DFT results

1. initially bare Cu(111) after adding 9.1 Cl per nm², one impact of a neutral 25 eV Ar atom, incident normal to the surface, aimed at a point 0.1 Å from the highest Cu atom, on a line 1.83 Å from Cl 1.6 Å above the top and 1.97 Å from Cl 1.6 Å above the top, slab at 0 K, depths below the host's highest atom, with negative values above it: r2SCAN molecular dynamics (remark: one trajectory, not a mean) slab KE at t = 81.1 fs 16.87 eV, slab KE at t = 114.7 fs 12.97 eV, slab KE at t = 145.1 fs 9.51 eV, slab KE at t = 176.4 fs 7.83 eV, slab KE at t = 207.6 fs 12.29 eV, slab KE at t = 247.8 fs 9.22 eV